DFT results

Within hybrid DFT (HSE06), ordered Hf0.5Zr0.5TeO4 (Pnc2) is found to have a calculated minimum direct energy gap of 4.12 eV.
Within r²SCAN, harmonic, CeTaC2 (C2/m) is found to have a softest optical mode frequency at the Γ point (r2SCAN, negative for an unstable mode) of 120 cm-1, a highest Γ-point phonon frequency without LO-TO splitting (r2SCAN) of 678 cm-1, a lowest r2SCAN phonon frequency at zone-boundary points q = G/2 (negative if imaginary) of 83 cm-1, a r²SCAN minimum phonon frequency (negative if imaginary, otherwise set to 0) of 0 cm-1, a highest phonon frequency calculated with r2SCAN of 726 cm-1 and a centre of gravity of the r²SCAN vibrational density of states of 316 cm-1.
Within DFT (r2SCAN), M'-TmTaO4 is found to have a ρ_calc of 9.68 g/cm^3 and an energy above the convex hull of competing phases of -71 meV/atom.
Within DFT (r2SCAN), Pd2SnGe (P21/m) is found to have a ρ_calc of 9.37 g/cm^3, an energy above the convex hull of competing phases of 16 meV/atom, a cohesive energy of 4.28 eV per atom and a Fermi-level density of states of 0.30 per eV per atom.
Within DFT (r2SCAN), Pd8P (Pnma) is found to have a ρ_calc of 10.80 g/cm^3, an energy above the convex hull of competing phases of 21 meV/atom, a cohesive energy of 4.26 eV per atom and a Fermi-level density of states of 0.48 per eV per atom.
Within r²SCAN+rVV10, α-Al2O3 (R-3c) is found to have a stabilisation energy of the self-trapped hole relative to the delocalised hole of 0.78 eV and a depth of the in-gap state of the self-trapped hole of 2.36 eV.
Si: the Si(001) surface with 2 Sn and 1 H added, structure b57126 was studied in PBEsol, where its E − E_start equals -0.67 eV.
Within hybrid DFT (HSE06), GaSbO4 (P21212) is found to have a calculated minimum direct energy gap of 3.41 eV.
Within DFT (r2SCAN), the H–Si2Ge1–H slab (ε = +0.5%, n_e = 4×10¹² cm⁻²) is found to have a band gap change due to the Stark effect of -98 meV, a gate bias voltage of 1.20 V and a capacitance-equivalent thickness (CET) of 1.84 nm.
monoclinic RbTaO3 was studied in DFT (r2SCAN), where its E_f equals -2.85 eV per atom.
cubic perovskite SrHfO3 was studied in DFT (r2SCAN), where its E_f equals -3.61 eV per atom. As measured, SrHfO3 (monoclinic) has a formation enthalpy of -1827 kJ/mol.
BN: monolayer hexagonal BN with 2 B and 2 O added, and 1 N removed, structure a323c5 was studied in PBEsol, where its E − E_start equals -3.08 eV.
Within DFT (r2SCAN), Ni2ZnGe2 (P-3m1) is found to have a cell volume per atom of 13.7 Å³ per atom.
C15 ScIr2 (Fd-3m) was studied in DFT (PBE), where its calculated band-gap energy equals 0.00 eV. In the lab, it shows a band gap of 0 eV (C15, a metal, no gap).
Within r²SCAN+rVV10, K3Cu3Se2S (Cmcm) is found to have an E_f of -0.81 eV per atom.
CoIr3 (Pm-3m) was studied in DFT (r2SCAN), where its cell volume per atom equals 13.5 Å³ per atom.